crystal  system  method  remark  thermodynamic charge-state transition energy (+1/-1) from the valence band top of Si₀.₇₅Ge₀.₂₅ [eV]  EC − Et (+1/-1, Si₀.₇₅Ge₀.₂₅) [eV]  +1/-1 CTL with respect to the VBM of Si [eV]  trap depth below the Si conduction band, +1/-1 transition [eV]
interstitial H near the interface of pseudomorphic Si on Si0.75Ge0.25(001)  4.1 Å into the Si from interface 1, bonded to 2 Si at charge +1, bonded to 1 Si at charge -1  DFT-HSE06  one site in one model; this method missed its lab check  0.58  0.43  0.75  0.24